First-principles data

Zn₂Mg₂SSe₃ [No. 156] by GGA-PBEsol -> static dielectric constant 8.8
CsIn4Br5 [I4/m] by r²SCAN -> hole mass (harmonic mean over directions) 0.679 m_e
NaSc2BiO6 [R3] by GGA-PBEsol -> volume 12.7 Å³ per atom
Al₂In₂PSb₃ [No. 25] by LDA -> mean electron effective mass 0.13 electron masses
Sn₄AuAg [No. 123] by HSE -> volume 25.5 Å³ per atom
MoNb₃ [No. 12] by SOGGA -> volume 16.8 Å³ per atom
Ti₃La₄O₁₂ [No. 148], +2.25% biaxial strain in (0001), no Poisson relaxation by r²SCAN -> energy relative to the unstrained cell 15.73 meV/atom, mean in-plane stress, positive in tension 8.642 GPa
ZnMg₃Na₂K₂P₄ [No. 42] by r²SCAN -> mean electronic relative permittivity 6.137, long-wavelength refractive index (mean over directions) 2.477